Simulation summary

Q: What does DFT (r2SCAN) give for Ca2Pd3Sb (R-3m)?
A: The Re(ε) at 633 nm is -5.5 and the imaginary part of the dielectric function at 633 nm is 12.